Simulation summary

| crystal | symmetry | method | remark | result | observed |
|---|---|---|---|---|---|
| CdTe (110)/Be interface | - | r²SCAN | - | interface energy per unit area 1.77 J/m² | - |
| cubic K$_2$PdCl$_6$ (110)/cubic Ge (110) stack, fit 2 | - | r2SCAN+rVV10 with HSE06 band edges | - | band offset VBM(film) − VBM(substrate) -2.22 eV; band offset CBM(film) − CBM(substrate) -0.754 eV | - |
| cubic SrTe (100)/tetragonal MgTa$_2$O$_6$ (100) interface | - | r2SCAN+rVV10 | - | work of separation W$_{sep}$ 0.846 J/m²; minimum atom–atom distance between film and substrate 2.42 angstrom; interfacial dipole energy -1.15 eV | - |
| Al0.1875Ga0.8125N/In0.1875Al0.4375Ga0.375N on Al0.1875Ga0.8125N(10−10) | - | HSE06 with spin–orbit coupling | this method failed a lab check: barrier for holes | band offset VBM(first layer) − VBM(second layer) -0.0400 eV | - |
| ZnS (110)/Gd interface | - | r²SCAN | - | interface energy per unit area -4.33 J/m² | - |
| W (110)/Mo$_2$N (001) stack | - | r2SCAN+rVV10 | - | work of separation W$_{sep}$ 4.53 J/m²; adhesion energy W$_{ad}$ (capped at twice the metal's surface energy) 4.53 J/m²; equilibrium wetting angle θ$_{eq}$ 80.9 °; interface distance d$_{int}$ 2.19 angstrom | - |
| Sn (100)/tetragonal zirconia-structured ZrO$_2$ (001) stack | - | r2SCAN+rVV10 with HSE06 band edges | - | n-type SBH 1.26 eV | - |
| hexagonal Mg (0001)/orthorhombic Ru$_2$Si (100) interface | - | r2SCAN+rVV10 | - | work of separation W$_{sep}$ 3.35 J/m²; minimum atom–atom distance between film and substrate 2.61 angstrom; ΔΦ (film relative to the substrate) -0.620 eV | - |
| cubic KZnF$_3$ (110)/cubic ThO$_2$ (110) stack | - | r2SCAN+rVV10 with HSE06 band edges | - | band offset VBM(film) − VBM(substrate) -1.94 eV; band offset CBM(film) − CBM(substrate) -1.59 eV | - |
| (13$\bar{2}$) W$_2$N$_3$ surface | Cm | r²SCAN | - | surface energy per unit area 2.61 J/m² | - |
| 4H-SiC–a-Y$_{0.9}$Mg$_{0.1}$O$_{1.45}$ interface | - | r2SCAN with hybrid band edges | a learned potential made the glass | valence band discontinuity (barrier for holes from the semiconductor into the insulator) 2.51 eV | - |
| Fm-3m Ag(111) on F-43m CuCl(110) | - | r2SCAN+rVV10 | - | minimum atom–atom distance between film and substrate 2.59 angstrom; interfacial dipole energy -0.532 eV | - |
| tetragonal K$_2$MgH$_4$ (001)/cubic Si (100) interface, fit 3 | - | r2SCAN+rVV10 | - | work of separation W$_{sep}$ 0.708 J/m²; minimum atom–atom distance between film and substrate 1.54 angstrom; interfacial dipole energy -2.12 eV | - |
| cubic CaF$_2$ (111)/cubic BAs (110) interface | - | r2SCAN+rVV10 | - | work of separation W$_{sep}$ 0.657 J/m²; minimum atom–atom distance between film and substrate 1.46 angstrom; interfacial dipole energy -1.46 eV | - |
| orthorhombic Sr$_2$Sn (001)/cubic Xe (100) interface | - | r2SCAN+rVV10 | - | work of separation W$_{sep}$ 0.136 J/m²; minimum atom–atom distance between film and substrate 3.65 angstrom; interfacial dipole energy 0.523 eV | - |
| orthorhombic GeSe (100)/monoclinic Ba$_2$Bi$_2$O$_5$ (100) interface | - | r2SCAN+rVV10 | - | work of separation W$_{sep}$ 0.560 J/m²; minimum atom–atom distance between film and substrate 1.84 angstrom; interfacial dipole energy 1.61 eV | - |
| palmierite-type V$_2$Ba$_3$O$_8$ | - | HSE06 | - | theoretical minimum direct energy gap 5.55 eV | optical gap = 4.0 eV (rhombohedral, fundamental absorption boundary, optical absorption) |
| cubic V$_3$Si (110)/cubic Cu (111) interface, fit 2 | - | r2SCAN+rVV10 | - | work of separation W$_{sep}$ 3.85 J/m²; minimum atom–atom distance between film and substrate 2.43 angstrom; ΔΦ (film relative to the substrate) -1.07 eV | - |
| monoclinic Cu$_2$SiS$_3$ (010)/cubic K$_3$AuO (110) interface | - | r2SCAN+rVV10 | - | work of separation W$_{sep}$ 0.482 J/m²; minimum atom–atom distance between film and substrate 3.19 angstrom; interfacial dipole energy 2.82 eV | - |
| I4/mmm ZrH2(101) on P4/mmm Sr2Nb5O9(001) | - | r2SCAN+rVV10 | - | work of separation W$_{sep}$ 1.67 J/m²; minimum atom–atom distance between film and substrate 1.97 angstrom; ΔΦ (film relative to the substrate) 0.772 eV | - |
| TaBO$_4$ | I4$_1$/amd | r2SCAN+rVV10 | - | r2SCAN+rVV10 work of adhesion W$_{ad}$ with Ag(001) 0.48 J/m²; excess energy per unit area of the interface with silver (001) at the r²SCAN+rVV10 level 2.04 J/m²; ratio of work of adhesion to work of cohesion for the interface with Ag(001) (DFT, r2SCAN+rVV10) 0.19 | - |
| Ti2Ge3Si | Pmma | r2SCAN+rVV10 | - | adhesion energy per unit area on MgO(001) at the r²SCAN+rVV10 level 0.51 J/m² | - |
| hexagonal WSe$_2$ (0001)/cubic MgAl$_2$O$_4$ (111) stack | - | r2SCAN+rVV10 with HSE06 band edges | - | band offset VBM(film) − VBM(substrate) 0.497 eV; band offset CBM(film) − CBM(substrate) -5.36 eV | - |
| Fm-3m Pt(100) on Pa-3 RuS2(100) | - | r2SCAN+rVV10 with HSE06 band edges | this method failed a lab check: a barrier's change between two metals on one substrate | n-type SBH 0.470 eV; p-type SBH 1.28 eV | - |
| hexagonal MnAs (10$\bar{1}$0)/tetragonal La$_2$O$_2$Te (101) interface | - | r2SCAN+rVV10 | - | minimum atom–atom distance between film and substrate 3.22 angstrom; interfacial dipole energy 1.89 eV | - |
| Co(0001) on HfO2(−111) (baddeleyite structure) | - | r2SCAN+rVV10 | - | interface distance d$_{int}$ 1.47 angstrom | - |
| P63/mmc Sr(0001) on I4/mmm Cs2HgO2(001) | - | r2SCAN+rVV10 | - | minimum atom–atom distance between film and substrate 2.34 angstrom; interfacial dipole energy 2.65 eV | - |
| AlGa on amorphous Al2O3 | - | r²SCAN | a learned potential made the glass | separated-electrode WF 4.14 eV; unrelaxed work of separation 1.40 J/m² | - |
| trigonal PdTe$_2$ (0001)/cubic Cu (111) interface, fit 4 | - | r2SCAN+rVV10 | - | work of separation W$_{sep}$ 1.72 J/m²; minimum atom–atom distance between film and substrate 2.46 angstrom; ΔΦ (film relative to the substrate) -0.0216 eV | - |
| La$_{0.5}$Y$_{0.5}$InO$_3$/Ba$_{0.5}$Sr$_{0.5}$TiO$_3$ heterostructure grown on NdScO$_3$(001) | - | a dielectric-dependent hybrid with spin–orbit coupling | this method failed a lab check: barrier for electrons | band offset CBM(second layer) − CBM(first layer) -1.39 eV | - |
| hexagonal Ta$_2$AlC (0001)/hexagonal MnTe (10$\bar{1}$2) interface, fit 2 | - | r2SCAN+rVV10 | this method failed a lab check: work of separation | work of separation W$_{sep}$ 2.58 J/m² | - |
| tetragonal ZnGeP$_2$ (100)/tetragonal Sr$_2$TiO$_4$ (001) interface | - | r2SCAN+rVV10 | - | work of separation W$_{sep}$ 1.08 J/m²; minimum atom–atom distance between film and substrate 1.82 angstrom; interfacial dipole energy 2.66 eV | - |